First-principles data

A (021) slab of Ta2Mg2O7 (C2/m, #12) was studied in r²SCAN, where its surface energy per unit area equals 0.84 J m-2.
The (10-11) surface of CdTi3N2 (P63/mmc) was studied in r²SCAN, where its surface energy per unit area equals 1.83 J m-2.